## the gas-phase dissociative electron attachment e⁻ + GeF(dmamp) → Ge(dmamp)⁻ (rearranged) + F, dmamp: 1-dimethylamino-2-methyl-2-propoxo
r2SCAN-D4//ωB97X-D3(BJ) results
remark: not checked against measurements
thermodynamic threshold (T = 0 K): 5.43 eV

## gas-phase reaction NH3 + SiH(NH2)3 → H2 + Si(NH2)4, second reactant: a molecular model of a hydride on nitride; surface modeled: silicon nitride
r2SCAN-D4//ωB97X-D3(BJ) results
remark: not checked against measurements
298 K reaction enthalpy: -67.4 kJ/mol

## amorphous In-Ga-Zn-O (In:Ga:Zn = 1:1:2), O atom (bonded to 2 Ga and 1 Zn; 3.30 Å from the defect) at interstitial H (charge +1; as a hydroxyl; nearest metals In at 2.5 Å, Zn at 2.5 Å, Zn at 2.5 Å, Ga at 2.9 Å and In at 3.2 Å)
DFT-r2SCAN results
remark: not checked against measurements; a learned potential made the glass; without the cell's charged background, about 0.2 eV higher per unit of positive charge; with the core hole its sign may differ
initial-state O 1s core-level shift (CLS) from the mean O binding energy in the defect-free film: 0.45 eV
initial-state O 1s core-level binding energy shift relative to the same atom in the defect-free structure: 0.04 eV

## a free-standing (001) film of 6 cation layers cut from monoclinic (P21/c) ZrO2, with 1 × (O replaced by NH) on each face per 27 Å² cell
LDA on r2SCAN+rVV10 geometries results
remark: not checked against measurements; sensitive to the arrangement of H
absolute difference in E_vac between the top and bottom surfaces: 0.00 eV

## the reaction CH3C(CH2)CH3* → CH3C(CH2)CH2* + H* on Al-terminated RuAl(100) precovered with 1.9 tmm per nm², 1.07 nm² cell, tmm: trimethylenemethane
RPBE//rev-vdW-DF2 results
remark: the reactant is unbound in this method, so this means little
activation energy from the adsorbed reactant: 1.04 eV

## amorphous Al₂O₃ surface bearing 7.2 OH groups per nm², reaction SiMe(NMe2)3 → SiMe(NMe2)2* + NMe2* (SiMe(NMe2)3 = tris(dimethylamino)(methyl)silane), slab cell with a surface area of 1.11 nm²
r2SCAN+rVV10 results
remark: not checked against measurements; one patch of a glass that a learned potential made; other bonds change too; the slab has a lower form
ΔE_rxn (separated reactants → adsorbed products): -1.32 eV

## silanol-terminated SiO₂ (α-cristobalite, (101) face) with 4.9 single ≡Si–OH sites per nm², surface O atom (bonded to Si, and to Si of the adsorbate; 0.1 Å above the adsorbate-free surface's top heavy atom) beside the adsorbed product of the step O-SiH(NMe2)2* → O-SiH2(NMe2)* + MeN=CH2 (earlier: SiH(NMe2)3 binds at O-H and loses NMe2 as HNMe2), adsorbed at an areal density of 0.61/nm²
r2SCAN on r2SCAN+rVV10 geometries results
remark: the product may have lower forms
initial-state Bader charge of O (no core hole): -1.63 e
Bader charge of O with the core hole (hole charge included): -0.91 e

## gaseous IrO2F2, name: difluorodioxoiridium
CCSD(T)//ωB97X-D3(BJ) results
remark: not checked against measurements; a large triples correction
vertical ionization energy: 10.58 eV

## monoclinic HfO2 in P21/c, interstitial O next to interstitial O, charge -2, C1 symmetry
DFT-r2SCAN results
bond length r(O–O) in the defect center: 1.439 Å
net integrated spin magnetization: 0 μB

## Cl_O in amorphous In-Zn oxide (In:Zn = 1:5), site: O, original coordination: 4 Zn (1.96, 1.99, 2.01, 2.09 Å)
DFT-r2SCAN results
remark: a learned potential made the glass; not checked against measurements; one site in one model; the ion has left its site, so it's more like an interstitial near a neutral vacancy; in a larger cell the conduction band may take its electrons; includes a lasting rearrangement of the glass
(1−/1+) transition level below the conduction band: -1.19 eV

## amorphous Ga2O3, O atom (neighbours Ga at 1.87 Å (which has 4 O), Ga at 1.87 Å (4 O), Ga at 1.88 Å (3 O); 2.98 Å from the defect) at an O vacancy (charge +1; the missing O was bonded to 3 Ga; nearest metals Ga at 1.9 Å, Ga at 2.2 Å, Ga at 2.3 Å, Ga at 3.3 Å and Ga at 3.4 Å)
DFT-r2SCAN results
remark: not checked against measurements; a learned potential made the glass; this form is never the stable one in HSE06
contact hyperfine parameter for O-17: -78.0 MHz
¹⁷O hyperfine principal value (smallest in magnitude): -66.0 MHz
¹⁷O hyperfine principal value (intermediate in magnitude): -66.0 MHz
largest-magnitude ¹⁷O A-tensor principal component: -101 MHz

## gaseous CoH(CO)2
ωB97M-V//ωB97X-D3(BJ) results
remark: the singlet is spin-contaminated, so the true gap may be twice this
singlet–triplet splitting E(S) − E(T): 41.4 kJ/mol

## ZnGaInO₄ in P2/m, N-on-O substitution paired with a N-on-O substitution (N_O–N_O), Ga and Zn ordered in rows, charge +1, Ci but nearly C2h symmetry, local vibrational mode: the 3rd highest of 3 found about its light atoms
DFT-r2SCAN results
remark: the defect has a further local mode, which wasn't calculated
fractional contribution of one of the defect's two nitrogen atoms to the kinetic energy of the mode: 0.40
proportion of the vibrational mode's kinetic energy carried by the other atom of the defect's N pair: 0.39
squared amplitude of the normalised mass-weighted eigenvector on a Ga atom 1.85 Å from the defect N, larger of 2 such values: 0.04
fraction of the mode's kinetic energy on a Ga atom 1.85 Å from the defect's N atom (smaller fraction of 2 such atoms): 0.04

## clean (110) surface of tungsten, reaction HfCp2Cl2 → Hf(C5H5)2Cl* + Cl* (HfCp2Cl2 = dichlorobis(cyclopentadienyl)hafnium) at a full inhibitor layer of bis(dimethylamino)dimethylsilane (bound by SiMe2(NMe2)2 → SiC4H12N* + C2H6N*; 1.3 per nm²), lateral cell area 1.48 nm², under 10 Pa of gas
transition-state theory on r2SCAN+rVV10 results
remark: not checked against measurements; a product has no bond to the surface, and might desorb; its electronic state is in doubt; the inhibitors move aside, over an unknown barrier; the product can fall back, so it assumes a further step that takes 1 s; with estimated vibrations
common logarithm of the net per-site reaction rate in s⁻¹ at 150 °C, competition from other reactions ignored: -19.7
common logarithm of the net per-site reaction rate in s⁻¹ at 250 °C, competition from other reactions ignored: -18.8
common logarithm of the net per-site reaction rate in s⁻¹ at 350 °C, competition from other reactions ignored: -18.2

## 4H-SiC in P63mc, vacancy of C next to a vacancy of Si, on the hexagonal site of Si and the quasi-cubic site of C, net spin 1 μB at charge +1 and 2 μB at charge 0
DFT-r2SCAN results
remark: the spin is unsure; may be a broken-symmetry spin state; such values missed their lab check
E_rel (q = +1, from the q = 0 geometry): 0.24 eV
Huang–Rhys factor in charge state +1, starting from the geometry of charge state 0: 3.6
effective mode energy in charge state +1, one-dimensional +1/0 configuration coordinate: 54 meV
E_rel (q = 0, from the q = +1 geometry): 0.25 eV
Huang–Rhys factor in charge state 0, starting from the geometry of charge state +1: 3.6
effective mode energy in charge state 0, one-dimensional +1/0 configuration coordinate: 55 meV

## the gas-phase dissociation POCl3 → PCl3 + O
PBE0-D3(BJ)//ωB97X-D3(BJ) results
remark: not checked against measurements
bond strength (BDE, 0 K): 5.15 eV

## gaseous WF5(OiPr)⁺, doublet, cation of: pentafluoro(isopropoxo)tungsten
ωB97X-D3(BJ) results
remark: the ion is at best metastable
zero point energy (ZPE): 2.949 eV

## pair of neutral Ne and Ir atoms in vacuum, lowest electronic state found, relative to the separated-atom limit
scalar-relativistic ωB97M-V results
remark: not checked against measurements
interatomic potential at 0.25 Å: 7369.4 eV
interatomic potential at 0.3 Å: 4713.9 eV
interatomic potential at 0.35 Å: 3146.6 eV
interatomic potential at 0.4 Å: 2187.8 eV
interatomic potential at 0.45 Å: 1565.9 eV
interatomic potential at 0.5 Å: 1138.5 eV

## gas-phase dissociative electron attachment e⁻ + MoCl2(NCMe)2 → MoCl(NCMe)2⁻ (rearranged) + Cl, NCMe: acetonitrile
B2GP-PLYP-D3(BJ)//ωB97X-D3(BJ) results
remark: not checked against measurements
thermodynamic threshold (T = 0 K): 2.57 eV

## the gas-phase reaction SiH3(OEt) → SiH3(OH) + C2H4
ωB97M-V//PBE0-D3(BJ) results
remark: not checked against measurements
ΔH_298K for the reaction: 58.1 kJ/mol
reaction free energy at 298 K and 1 bar: 13 kJ/mol
reaction free energy at 500 K and 1 bar: -20 kJ/mol
reaction free energy at 700 K and 1 bar: -52 kJ/mol

## amorphous In-Ga-Zn-O (In:Ga:Zn = 3:1:2), Zn atom (bonded to 4 O; 3.19 Å from the defect) at an O vacancy (charge +2; the missing O was bonded to 1 In and 2 Zn; nearest metals Zn at 2.2 Å, In at 2.6 Å, Zn at 2.9 Å, Zn at 3.2 Å and In at 3.2 Å)
HSE06 on r2SCAN geometries results
remark: such values missed their lab check; a learned potential made the glass
electric quadrupole interaction constant C_Q(⁶⁷Zn): 29.5 MHz

## intermediate in the aqueous oxidation of the Ge-Si bond of GeHF2-SiH3 (a cluster model of SiGe) by peracetic acid, 3 further explicit waters, etchant at 1 mol/L, multistep oxidation; at this point: with the bond whole
B3LYP-D4/C-PCM results
r(Ge–Si_leaving): 2.419 Å

## gaseous GaH(NEtMe), name: (ethylmethylamido)hydridogallium
ωB97X-D3(BJ) results
zero point energy (ZPE): 3.178 eV

## Ni₃Hf in P6₃/mmc, cell and coordinates from the r²SCAN meta-GGA
LAK + Boltzmann transport with a constant mean free path results
remark: not checked against measurements
transverse orbital magnetoresistance Δρ/ρ at Bλ = 100 T nm (averaged over three axes): 1.4 %
transverse orbital magnetoresistance Δρ/ρ at Bλ = 1000 T nm (averaged over three axes): 57 %
relative resistivity change from orbital motion in a longitudinal magnetic field, averaged over three axes at Bℓ = 100 T nm: 0.35 %
relative resistivity change from orbital motion in a longitudinal magnetic field, averaged over three axes at Bℓ = 1000 T nm: 7.9 %